Simulation summary

crystal  space group  case  functional  remark  result  experiment
SnHfS4  No. 12  sheet, layer count 1  rSCAN  doubtful: it includes the strain energy of another functional's geometry  formation energy from the elements -1.11 eV per atom  -
ReW2TiS8  No. 25  -  r²SCAN+D3(BJ)  -  atomic volume 17.9 Å³/atom  -
GaScMgO4  No. 160  -  SevenNet-0 (machine-learned potential)  -  atomic volume 11.6 Å³/atom  -
Co2Ir(11-20) surface  No. 164  5.3-Å-thick slab  PBE  -  E_vac − E_F 4.74 eV  -
ordered Hf0.8Ti0.2N  No. 166  neutral V_N (site 2 of 3), 30-atom supercell  PBE  -  density of states within about 0.4 eV of the Fermi energy 0.360 states/eV per atom  -
perovskite TaKO3  -  neutral V_O, 40-atom supercell  revPBE  doubtful: the moment doesn't fit the electron count, so bands are partly filled on this k-mesh  net spin magnetization integrated over the cell 1.231 μB; max. atomic spin moment m_s 0.174 μB  -
TiBrCl  P4/nmm  neutral Cl vacancy, 24-atom cell  LDA  -  average outward breathing displacement of the defect's nearest neighbours 0.045 Å; displacement d_max of the most displaced host atom 0.316 Å  -
ZrPtS2Se2  Pm  sheet, 4 layers  PBE+D3(BJ)  doubtful  ionization energy 5.10 eV  -
FeAsCl  No. 31  neutral V_As, 24-atom supercell  PBEsol  -  net spin magnetization integrated over the cell 5 μB; max. atomic spin moment m_s 1.869 μB  -
GaAl6BP8  No. 119  neutral Al_P (next to 1 B), relative to the pure elements, supercell of 32 atoms  r²SCAN+D4  doubtful: it includes the strain energy of another functional's geometry  E_form 3.35 eV  -
SnZrS4  No. 10  -  MACE-MPA-0+D3(BJ) (machine-learned potential)  -  lowest zone-center optical phonon frequency (negative if imaginary) 61.31 cm^-1  -
Nb2ScYO8  No. 3  -  PBEsol  -  formation energy from the elements -3.20 eV per atom  -
AlCo3Fe2  No. 123  -  PBE  -  atomic volume 11.6 Å³/atom  -
TaMoN2  Imm2  -  PBEsol  -  unit-cell parameter a 2.898 Å; b lattice parameter 11.47 Å; cell length c 4.919 Å; crystallographic density D_x 12.39 g cm⁻³; nearest-neighbor distance averaged over all atoms 2.181 Å; shortest nearest-neighbor distance 2.176 Å  -
Ga4In3P5As2  No. 8  S_As (next to 3 Ga and 1 In), 1 out of 4  PBE  doubtful  substitution energy 0.21 eV  -
ZnHfO3  No. 155  neutral O_i, 40-atom supercell  HSE06@PBE  -  calculated widest band gap in the vicinity of the Fermi level 5.426 eV; calculated energy gap between occupied and unoccupied states 5.426 eV  -
CuAlTe2  I-42d  (110) surface, 6.5 Å film  PET-OMat-S (machine-learned potential)  -  specific surface energy 0.28 J/m²  -
Ni  -  (110) film, thickness: approx. 9 Å  PBE  -  calculated bandgap energy 0.00 eV  -
LuBiV2O8  I-4  -  PBEsol  doubtful  m_e* 2.31 m0  -
Zr8C3N5  P1  neutral C vacancy (site 3 of 3), 32-atom cell  PBEsol  -  density of states within about 0.4 eV of the Fermi energy 0.275 states/eV per atom  -
PtCuAl4  I422  (100) surface, 12.3 Å film  PBE  -  E_vac − E_F 4.29 eV  -
BiSb3SeTe5  Cm  neutral H interstitial, 30-atom cell  PBE+D3(BJ)  -  displacement d_max of the most displaced host atom 0.282 Å  -
VGe2Sb  No. 160  -  PBEsol  -  formation energy from the elements 0.16 eV per atom  -
CoCuAl2  P4/mmm  Ru substituting for Co, 25% Ru  PBE  -  density of states within about 0.4 eV of the Fermi energy 0.383 states/eV per atom; spin polarisation in the vicinity of the Fermi level -0.86 %; net spin magnetization integrated over the cell 0.757 μB; max. atomic spin moment m_s 0.457 μB  -
ordered Mg0.25Zn0.75Cl2  No. 1  -  HSEsol  doubtful: it includes the strain energy of another functional's geometry  ΔE_mix vs. Pna21 ZnCl2 and Pna21 MgCl2 0.387 meV/atom  -
Au3Bi  Pmmn  (100) surface, 9.3 Å film  PBE  -  E_vac − E_F 4.63 eV  -
Al2O3(11-20) surface  No. 148  9.6-Å-thick slab  HSE06@PBE  -  calculated bandgap energy 5.38 eV  bulk Al2O3 (phase not stated): band gap 9.0 eV
VTaO5  No. 31  -  PBE  -  calculated minimum direct band gap 1.889 eV  -
CoAl3  No. 221  -  LDA  -  density of states within about 0.4 eV of the Fermi energy 0.386 states/eV per atom; Hill-averaged shear modulus G_H 69.69 GPa; Young's modulus (Voigt–Reuss–Hill average) 179.7 GPa; max. Γ phonon freq. (computed cell) 415.2 cm^-1; ΔH_mix from the Fm-3m end members Al and Co -249.5 meV/atom; VRH Poisson's ratio 0.289  -
MgZnO2  R-3m  (10-10) surface, 5.3 Å film  PBE  -  nearest-neighbor distance averaged over all atoms 1.930 Å; separation of the film's two opposite outermost atomic planes 5.820 Å; shortest nearest-neighbor distance 1.772 Å  -
Cd3Au  No. 221  -  PBEsol  -  calculated bandgap energy 0.00 eV  -
rocksalt MgSe(001) surface  -  8.2-Å-thick slab  r²SCAN  -  electron affinity (EA) 3.12 eV  -